Simulation summary

[r2SCAN+rVV10] CrB-type YGe (Cmcm), (101) surface: surface energy σ = 1.22 J/m^2